Crystal, Space group, System, Method, Remark, Surface energy [J/m²], experiment
Y3Rh2Ag, P4/mmm, "(101) surface, 9.7 Å film", MACE-MPA-0 (machine-learned potential), -, 1.3, -
Mg-Pd-Sn compound Mg2Pd4Sn3, "C2/m, monoclinic", "(001) surface, slab thickness = 9.1 Å", r2SCAN meta-GGA, -, 0.8, -
Nb-Pd-Zn compound NbPdZn2, "P4/mmm, tetragonal", "(110) surface, slab thickness = 8.1 Å", DFT (PBEsol), -, 1.8, -
V-Rh-Ga compound VRh2Ga, "I4/mmm, tetragonal", "(100) surface, slab thickness = 5.9 Å", r2SCAN meta-GGA, -, 2.2, -
Zr-Ni-Ga compound ZrNiGa, "P-62m, hexagonal", "(10-10) surface, slab thickness = 11.8 Å", vdW-DF2, doubtful: it includes the strain energy of another functional's geometry, 1.6, -
Hf5C4N, "I4/m, tetragonal", "(001) surface, slab thickness = 4.6 Å", r²SCAN+SOC, doubtful: it includes the strain energy of another functional's geometry, 2.0, -
SiO2, "R32, rhombohedral", "(10-10) surface, slab thickness = 4.6 Å", DFT (PBEsol), -, 1.1, "SiO2 (quartz, P3121): surface energy 1 J/m² (single crystal, (10-10) face)"
TaPd3, Pmmn, "(001) surface, 14.5 Å film", r²SCAN+SOC, -, 1.8, -
Ag2AsSe3, "Imm2, orthorhombic", "(010) surface, slab thickness = 18.0 Å", HSE06 hybrid DFT, doubtful: it includes the strain energy of another functional's geometry, 0.2, -
InBi, I4/m, "(100) surface, 12.0 Å film", PET-OMAD-S (machine-learned potential), -, 0.3, -
Y-Cu-Ga compound Y2Cu2Ga, "C2/c, monoclinic", "(010) surface, slab thickness = 5.4 Å", DFT (PBEsol), -, 1.4, -
Hf-Co-Al compound Hf2Co3Al, "P63/mmc, hexagonal", "(10-10) surface, slab thickness = 8.7 Å", SevenNet-l3i5 (machine-learned potential), -, 2.1, -
Ca-Au-In compound Ca5Au4In, "P4/mmm, tetragonal", "(110) surface, slab thickness = 10.1 Å", PET-OMAD-S (machine-learned potential), -, 0.6, -
TiVSi4, C2/m, "(001) surface, 14.2 Å film", r2SCAN meta-GGA, -, 1.4, -
Pd-Pb compound PdPb2, "I4/mcm, tetragonal", "(100) surface, slab thickness = 6.9 Å", DFT (PBEsol), -, 0.6, -
Nb-W-Mo compound NbW4Mo, "Amm2, orthorhombic", "(010) surface, slab thickness = 9.5 Å", HSEsol, doubtful: it includes the strain energy of another functional's geometry, 4.4, -
orthorhombic CaPbO3, -, "(100) surface, slab thickness = 5.9 Å", DFT-LDA, doubtful: it includes the strain energy of another functional's geometry, 1.2, -
SrYAgSSe2, Cmcm, "(110) surface, 7.8 Å film", r²SCAN+rVV10, -, 0.9, -
In2SnSe, I-42d, "(110) surface, 9.0 Å film", PET-OMat-S+D3(BJ) (machine-learned potential), -, 0.4, -
Hf-Ru compound Hf2Ru, "P4/mmm, tetragonal", "(101) surface, slab thickness = 12.3 Å", HSE06 hybrid DFT, doubtful: it includes the strain energy of another functional's geometry, 2.4, -
Ti2Au2C, R-3m, "(10-11) surface, 7.9 Å film", PET-MAD-S 1.6 (machine-learned potential), -, 1.8, -
Y2CoSi2 (yttrium cobalt silicide), "C2/m, monoclinic", "(010) surface, slab thickness = 8.2 Å", r2SCAN meta-GGA, -, 1.8, -
Hf2TaC2N, "P3m1, trigonal", "(11-20) surface, slab thickness = 9.6 Å", HSE12s, doubtful: it includes the strain energy of another functional's geometry, 3.4, -
Hf2WSi2, P4/mbm, "(100) surface, 13.2 Å film", r²SCAN+SOC, doubtful: it includes the strain energy of another functional's geometry, 2.8, -
Sc-Ni-Zn compound Sc3NiZn2, "P4/mmm, tetragonal", "(110) surface, slab thickness = 4.6 Å", DFT (PBEsol), -, 1.4, -
CeCu2Si2 (cerium copper silicide), "I4/mmm, tetragonal", "(100) surface, slab thickness = 6.0 Å", DFT-LDA, doubtful: it includes the strain energy of another functional's geometry, 1.9, -
Sc-Au-Ga compound Sc3AuGa2, "P4/mmm, tetragonal", "(110) surface, slab thickness = 7.2 Å", HSE06 hybrid DFT, doubtful: it includes the strain energy of another functional's geometry, 1.2, -
V-Cr compound VCr, "Imma, orthorhombic", "(010) surface, slab thickness = 8.1 Å", DFT (PBEsol), -, 3.2, -
Cd2ZnSe3 (cadmium zinc selenide), "P3m1, trigonal", "(11-20) surface, slab thickness = 10.5 Å", HSE06 hybrid DFT, -, 0.3, -
Y4AlCl5 (yttrium aluminum chloride), "C2/m, monoclinic", "(010) surface, slab thickness = 7.5 Å", PET-MAD-S 1.6 (machine-learned potential), -, 0.8, -
Cs2TaF2Br4, "C2/m, monoclinic", "(110) surface, slab thickness = 6.1 Å", BEEF-vdW, doubtful: it includes the strain energy of another functional's geometry, 0.1, -
Hf4NbZn5, P4/mmm, "(101) surface, 9.8 Å film", HSE06 hybrid DFT, doubtful: it includes the strain energy of another functional's geometry, 2.0, -